Calculated properties

Calculations on CePt<sub>4</sub>P<sub>2</sub> (Pnma) with DFT (r2SCAN) yield a CIE L* of 75, a CIELAB a* (+ red, − green) of 1, a CIE 1976 b* coordinate of 5 and a chroma in the CIE L*a*b* colour space of 5.
Calculations on Mn<sub>2</sub>Pd<sub>3</sub> (I4/mmm) with r²SCAN + SOC yield a MCA constant of -0.69 MJ/m³ and an E<sub>MCA</sub> of -0.16 meV per magnetic atom.